DFT results

At the r²SCAN level, GaZr6N4 (Cmcm, orthorhombic) shows a magnetic moment per atom of 0.00 μB/atom.